Simulation summary

- low-density a-InGaZnO₄ (ρ = 5.24 g/cm³), O atom (bonded to 1 In, 1 Ga and 1 Zn; 3.08 Å from the defect) at an O vacancy holding one H (charge -1; as H on metal; the missing O was bonded to 1 Ga and 2 Zn; nearest metals Zn at 1.6 Å, Ga at 1.7 Å, Zn at 2.1 Å, Zn at 2.8 Å and Zn at 3.7 Å): LAK on r2SCAN geometries (remark: such values missed their lab check; a learned potential made the glass; it may ionize in a larger cell; metals trap two of the electrons, and in HSE06 such forms are almost never as stable as charge +1) quadrupole coupling C_Q of ¹⁷O 3.94 MHz